{"compound": "wolfram", "space_group": "Im-3m", "system": "(110)[001] shear loading, all other σij = 0", "method": "GGA-PBEsol", "remark": "not checked against measurements", "engineering shear strain γ at the ideal shear strength [%]": 31.5}
{"compound": "one Cl2 molecule on free-standing graphene with a single-ring six-atom vacancy cluster edged by 6 C-H groups (one H per rim carbon)", "system": "in the physisorbed state", "method": "r2SCAN+rVV10", "remark": "the molecule can also react with the sheet", "Cl-Cl bond length in the molecule [Å]": 2.012, "greatest distance by which a membrane atom is displaced [Å]": 0.40, "M_tot (spin) [μB]": 0.00}